Simulation summary

Er7Ru2Po2 (space group Imm2), element: F
functional: r2SCAN
remark: 4f levels left out
average binding energy of interstitial F: 5.73 eV
volume increase of the F-filled structure relative to the unfilled host: 2.3 %
number of F atoms inserted per formula unit: 2
energy of the F-filled structure relative to competing phases: 36 meV atom⁻¹
mean binding energy of the F atoms taken up on filling: 5.73 eV